DFT results

MACE-MPA-0 (machine-learned potential) predicts that CuYSTe (space group No. 166) has a heat of formation of -1.13 eV per atom. HISS gives a neutral Si interstitial in La2CuSi (space group R3m) (32-atom cell) a N(E) within ~0.4 eV of E<sub>F</sub> of 0.522 states/eV per atom. r²SCAN gives Rb<sub>Cs</sub> in AgCsCl<sub>3</sub> (space group No. 139) (1 out of 6) an a-axis lattice constant of 7.238 Å, a length of lattice vector c of 10.51 Å and a relative variation of the volume per atom of -0.761 %. r²SCAN gives Pt substituting for Rh (11-fold site) in SrRh6Sb3As (space group P-6m2) (1 in 18) a N(E) within ~0.4 eV of E<sub>F</sub> of 0.452 states/eV per atom. r²SCAN gives I<sub>Te</sub> (site 1 of 2) in In<sub>2</sub>Li<sub>2</sub>STe<sub>3</sub> (space group No. 5) (1 out of 12) a calculated largest E<sub>g</sub> near the Fermi energy of 1.564 eV and a calculated HOMO-LUMO energy gap ΔE<sub>HL</sub> of 0.000 eV. LDA gives a (010)-oriented ordered NiGe<sub>0.5</sub>Si<sub>0.5</sub> surface (space group No. 26) (film 5.6 angstroms in thickness) (remark: doubtful: it includes the strain energy of another functional's geometry) a surface formation energy of 2.48 J/m². HSE gives Cd<sub>Pd</sub> (next to 7 Ga, 1 Hf and 6 Pd) in Ga<sub>2</sub>Pd<sub>3</sub>Hf (space group No. 164) (1 out of 18) a N(E) within ~0.4 eV of E<sub>F</sub> of 0.358 states/eV per atom. GGA-PBEsol gives a (001)-oriented FeAs<sub>4</sub> surface (space group No. 12) (film 13.9 angstroms in thickness) an average nearest-neighbor distance of 2.313 Å, a geometric slab thickness excluding atomic radii of 12.36 Å and a shortest interatomic distance of 2.277 Å. SOGGA gives I substituting for Te (site 2 of 3) in 1T'-TaTe2 (space group C2/m) (1 in 18) (remark: doubtful: it includes the strain energy of another functional's geometry) an energy of substitution of -0.09 eV. r²SCAN predicts that As<sub>S</sub> in GaCu<sub>2</sub>AgS<sub>4</sub> (space group No. 121) (1 out of 16) has an energy of substitution of 1.18 eV. rVV10 predicts that an atomically thin sheet of BiSnSbTe<sub>4</sub> (space group No. 10) (2-layer) has a CBM effective mass of 0.10 m_e. HSE predicts that In<sub>2</sub>ZnGeN<sub>4</sub> (space group No. 42) has a median energy of optical transitions of 7.350 eV. vdW-DF-cx gives the (110) surface of TiMo2Al (space group F-43m) (8.8 Å film) a WF of 4.21 eV. PET-OMAD-S (machine-learned potential) predicts that GaIn<sub>4</sub>AsSb<sub>4</sub> (space group No. 160) has a minimum optical phonon frequency ω<sub>min</sub> at the Γ point (imaginary modes negative) of 26.81 1/cm. SOGGA gives Ir2Pt2Ni (space group C2/m) (remark: doubtful: it includes the strain energy of another functional's geometry) an Ir<sub>4</sub>Ni–Pt<sub>4</sub>Ni mixing energy (R-3m endmembers as reference) of 68.29 meV/atom. GGA-PBEsol predicts that a (010)-oriented Sn<sub>2</sub>CaK<sub>2</sub>S<sub>4</sub> surface (space group No. 12) (film 4.0 angstroms in thickness) has a surface formation energy of 0.30 J/m².